DFT results

crystal	functional	distance to the nearest Pt atom (at the easiest hop's saddle) [Å]	height above the clean surface's outermost atom (at the easiest hop's saddle) [Å]	Bader charge (at the easiest hop's saddle) [e]	magnitude of its Hirshfeld spin moment (at the easiest hop's saddle) [μB]
isolated Ni_ad on Pt(111) (biaxial tension, ε = 3%)	PBEsol	2.32	1.59	0.34	0.73